* titanium carbide (Fm-3m), Fe diffusion by exchange with a vacancy, Ti-site substitutional–vacancy pair, vacancy also on the Ti site: optB86b-vdW on r2SCAN geometries magnetic moment of Fe (at the transition state) 1.10 μB
* pentatitanium trisilicide (P63/mcm), Fe_Si: RPBE on r2SCAN geometries magnetic moment of Fe 1.19 μB